Simulation summary

1. amorphous InGaZnO4, O atom (of a hydroxyl; neighbours Zn at 1.98 Å (which has 4 O), In at 2.32 Å (6 O), In at 2.37 Å (7 O); H at 0.990 Å; 0.99 Å from the defect) at interstitial H (charge -1; as a hydroxyl; nearest metals In at 2.6 Å, Zn at 2.6 Å, Ga at 2.7 Å, In at 2.7 Å and In at 2.7 Å): r2SCAN (remark: not checked against measurements; a learned potential made the glass; metals trap two of the electrons, and in HSE06 such forms are almost never as stable as charge +1; without the cell's charged background, about 0.2 eV higher per unit of positive charge; with the core hole its sign may differ) initial-state O 1s core-level binding energy shift relative to the O average in the defect-free film -0.38 eV, initial-state O 1s core-level shift (CLS) from the same atom's binding energy in the pristine structure -0.80 eV